Simulation summary

zinc-blende AlAs (F$\bar{4}$3m), defect pair of an As-site vacancy and H in an interstitial position, energetically preferred configuration in each charge state / DD-r2SCAN (remark: not checked against measurements) / transition level above valence band (+2/0): 0.97 eV / pressure coefficient of the transition level's height above the valence band (+2/0): -76 meV/GPa / pressure coefficient of the transition level's depth below the conduction band (+2/0): 58 meV/GPa
beta-Si$_{3}$N$_{4}$, Hg on the Si site, net spin moment: 1 μB for charge -1, 0 μB for charge -2 / HISS (remark: this method missed its lab check) / transition level above valence band (-1/-2): 1.91 eV / transition level below conduction band (-1/-2): 4.72 eV
zinc-blende ZnTe, Ru in an interstitial position / HSE (remark: a lower state may be missing; spin-orbit coupling matters here, and is left out; less sure for a partly filled d or f shell; this method missed its lab check) / transition level above valence band (+1/0): 0.79 eV / transition level below conduction band (+1/0): 1.53 eV
monoclinic ZrO2 (P21/c), vacancy of O, on the O site with 3 Zr neighbours at a mean 2.09 Å, net spin 0 μB at charge +2 and 1 μB at charge +1 / HSE / transition level above valence band (+2/+1): 3.70 eV / transition level below conduction band (+2/+1): 1.59 eV
w-AlN, Ge on the Al site, net spin moment: 1 μB for charge 0, 0 μB for charge -1 / DD-r2SCAN (remark: one charge is never the lowest (negative U)) / transition level above valence band (0/-1): 4.85 eV / transition level below conduction band (0/-1): 1.80 eV
single Sb adatom on a freestanding 1T-ZrSe$_{2}$ monolayer / HSE (remark: depends on the cell's size; such values missed their lab check) / transition level above valence band (0/-1): 1.07 eV / transition level below conduction band (0/-1): 0.13 eV / transition level relative to the vacuum level (0/-1): -5.10 eV
wurtzite GaN (P63mc), vacancy of N next to interstitial H, net spin 0 μB at charge +2 and 1 μB at charge +1 / HISS (remark: one charge is never the lowest (negative U); this method missed its lab check) / transition level above valence band (+2/+1): 3.02 eV / transition level below conduction band (+2/+1): 1.03 eV
greenockite (CdS), W in an interstitial position / DD-RSH-CAM (remark: a lower state may be missing; spin-orbit coupling matters here, and is left out; less sure for a partly filled d or f shell; this method missed its lab check) / transition level above valence band (+3/+1): 2.12 eV / transition level below conduction band (+3/+1): 0.69 eV